[GGA-PBEsol] Zr2Co2Sn [P4/mbm, #127]: volume = 16 Å³/atom
[GGA-PBEsol] YScAl2N4 [P2/m, #10], Ti_{Sc}, 1 in 4: calculated widest gap near the Fermi level = 0.372 eV, calculated gap between filled and empty levels = 0.000 eV